Simulation summary

adsorbed AlCl₃ on clean CoSi₂(111) with a Si–Co–Si triple layer as the outermost layer, non-dissociative adsorption, θ = 0.91 nm⁻² by vdW-DF2 (remark: not checked against measurements; counts from the monomer, though the vapour can be largely dimers) => adsorption energy (negative if bound) -0.65 eV
N₂ on the bare (111) surface of bixbyite Y₂O₃, non-dissociative adsorption, θ = 0.52 nm⁻² by r²SCAN+rVV10 => adsorption energy (negative if bound) -0.30 eV